First-principles data

- wurtzite AlN (P63mc), Ir on Al's site, net spin 1 μB at charge -3 and 0 μB at charge -4: HSE06 hybrid DFT (remark: an unsure charge correction; such values missed their lab check) full width at half maximum of the emission band at 0 K for hole capture at charge -4 0.42 eV
- amorphous GaZnO_x (Ga/Zn = 2/1), Ga atom (neighbours O at 1.83, 1.84 and 1.91 Å; H at 1.64 Å; nearest metal Zn at 3.16 Å; 1.64 Å from the defect) at interstitial H (charge -1; as H on metal; nearest metals Ga at 1.6 Å, Zn at 1.8 Å, Zn at 3.0 Å, Ga at 3.4 Å and Ga at 3.4 Å): HSE06 ΔSCF on r²SCAN geometries (remark: not checked against measurements; a learned potential made the glass; usually not the lowest form at this charge; without the cell's charged background, about 0.2 eV higher per unit of positive charge) ΔEB(Ga 2p) with respect to the pristine-film Ga average -0.45 eV
- a 4-atom In cluster on a free monolayer of MoS2, with one top S in 16 missing, lowest heaped or upright form: r²SCAN+rVV10 total Bader charge of the cluster 1.26 e
- H elimination from cyclo[C(CH3)(SiH3)CHCHCHCH]* to cyclo[C(CH3)(SiH2)CHCHCHCH]* + H* on HfSi(210) with Si termination (axes b < c < a): harmonic transition-state theory on rev-vdW-DF2 (remark: this method missed its lab check on barriers) 200 °C forward rate constant, log10(k/s⁻¹) 12.0, 300 °C forward rate constant, log10(k/s⁻¹) 12.0, 400 °C forward rate constant, log10(k/s⁻¹) 12.1, log₁₀(k_−1/s⁻¹), reverse step, per site with θ = 1 for each reacting adsorbate, T = 300 °C 12.6, log10 of the reactive uptake coefficient per gas-surface collision at T = 300 °C 0.0
- In-Ga-Zn oxide (amorphous, 2:1:2 metal atomic ratio), O atom (bonded to 3 In and 1 Zn; 3.29 Å from the defect) at interstitial H (charge -1; as a hydroxyl; nearest metals Zn at 2.4 Å, In at 2.5 Å, Zn at 2.7 Å, In at 2.9 Å and In at 3.0 Å): r2SCAN meta-GGA (remark: not checked against measurements; a learned potential made the glass; it may ionize in a larger cell; metals trap two of the electrons, and in HSE06 such forms are almost never as stable as charge +1; without the cell's charged background, about 0.2 eV higher per unit of positive charge; with the core hole its sign may differ) initial-state oxygen 1s core-electron binding energy minus its mean value in the film without defects -0.10 eV, O 1s binding energy shift in the initial-state approximation, relative to the same atom without the defect -0.11 eV
- InF3 (01-12), ligand transfer F* + HI → I* + HF, which hands I to a top In atom (originally bonded to 6 F), 1.17 nm² cell: r²SCAN+rVV10 (remark: not checked against measurements) binding energy of the reactant on the surface before reaction (negative if bound) -0.44 eV, reaction energy ΔE = E(separated products) − E(separated reactants) -0.60 eV, E(adsorbed products) − E(separated reactants) -1.14 eV, energy of the desorbed gaseous product relative to its adsorbed state 0.55 eV
- clean Ir(111), ordered monolayer of the thiol C2H6S (R-SH → RS* + ½ H2, R = ethyl), 5.24 molecules per nm², 1 per cell: optB88-vdW on rev-vdW-DF2 geometries (remark: not checked against measurements; a thicker slab probably binds a little more strongly) energy of reaction per attached molecule starting from the unfunctionalised substrate and the gas (negative if downhill) -1.70 eV
- p(2×1)-O/Mo(110) (0.5 ML, threefold hollow), surface Mo atom (bonded to 2 O and 10 Mo, and to O of the adsorbate; 1.1 Å below the adsorbate-free surface's top heavy atom) beside the adsorbed product of the step MoO2Cl2 → MoO2Cl* + Cl*, coverage 0.89 per nm²: r²SCAN on r²SCAN+rVV10 geometries (remark: the product may have lower forms) ground-state Bader charge of Mo 0.73 e, Bader charge on core-ionised Mo, counting the hole's positive charge 0.28 e
- β-Si3N4(0001) with 6.0 NH2 and 6.0 NH per nm², band of the antisymmetric Si-N stretch of N bonded to Hf and two Si (one mode per cell) at the reacting site before the step N-H* + N-HfCl3* → (N)2HfCl2* + HCl (earlier: HfCl4 binds at N-H and loses Cl as HCl), 1.5 nm² cell: DFT (PBEsol) average length of the bonds undergoing the stretching vibration 1.708 Å
- amorphous SiO2 with 4.1 OH per nm², band of the O-C stretch of CH3 bonded to O (mixed with the bend of OH bonded to Si; the highest in wavenumber of 3 such; one mode per cell) at the reacting site before the step O-H* + O-Hf(OMe)3* → (O)2Hf(OMe)2* + MeOH (earlier: Hf(OMe)4 monomer binds at O-H and loses OMe as MeOH), 1.5 nm² cell: DFT (PBEsol) (remark: one small patch, and a learned potential made the glass) average length of the bonds undergoing the stretching vibration 1.395 Å
- AlH2 adspecies on the Al termination of Ni2Al3(10-11): rev-vdW-DF2 shortest bond from adsorbate Al to surface Al 2.65 Å, shortest interfacial H–Al bond, adsorbate H to surface Al 1.73 Å, longest intra-adsorbate Al-H bond length 1.77 Å
- Si, complex formed by a Li interstitial and a substitutional Au atom, charge +1, spin 3/2, about C3v symmetry, nucleus: Si with 3 Si at 2.35 to 2.38 Å, 1 Au at 2.47 Å and 1 Li at 2.77 Å, 2.47 Å from the atom with the most spin, mean of 3 alike: PBEsol on HSE06 geometries (remark: the ground state is unsure) atomic spin population (Voronoi partitioning) 0.214 electrons
- ZnMgSe2 (P-4m2), B replacing Se, an ordered alloy: r²SCAN+rVV10 with HSE06 band edges (remark: a charge may not be stable; the host's gap may be too narrow) (-1/-2) charge transition level above the VBM 2.77 eV, (-1/-2) charge transition level below the CBM 0.18 eV
- zinc-blende BP (F-43m), Ba replacing B: r²SCAN with HSE06 band edges (remark: this method missed its lab check) (0/-1) charge transition level above the VBM 1.23 eV, (0/-1) charge transition level below the CBM 0.73 eV
- gas-phase dissociative ionization e⁻ + LaH(OiPr)2 → LaH(OiPr) + OiPr⁺ (rearranged) + 2 e⁻: r²SCAN-D4//ωB97X-D3(BJ) (remark: not checked against measurements) thermochemical threshold Eth(0 K) 10.29 eV
- 4H-SiC, complex formed by Ga replacing Si and B replacing C, in its lowest form at each charge: HSE06 hybrid DFT (remark: the pair may not be bound; not checked against measurements) (-1/-2) charge transition level above the VBM 1.93 eV, rate of change with pressure of ET − EV for the (-1/-2) level 4 meV/GPa, linear pressure coefficient of E_CBM − ε(-1/-2) -2 meV/GPa